DFT results

r2SCAN gives interstitial N in α-Al2O3 (R-3c) (charge -1, atom: Al with 5 O at 1.86 to 2.04 Å and 1 N at 1.89 Å, 1.9 Å from the defect) a net Bader charge on Al in the ground state of 2.49 e and an Al Bader charge variation ΔQ with respect to the perfect lattice of -0.02 e.